DFT results

## TaRh2Cu in Pmmm
OFR2 results
volume: 14.1 Å^3/atom

## Cs$_2$AgRhCl$_6$ in P$\bar{3}$m1
r2SCAN meta-GGA results
volume: 29.5 Å^3/atom

## ordered Hg$_{0.2}$Cd$_{0.8}$S$_{0.2}$Te$_{0.8}$ in R3m
HSE06 hybrid DFT results
volume: 33.3 Å^3/atom

## AlVO$_4$ in Cmcm
DFT (PBEsol) results
volume: 10.8 Å^3/atom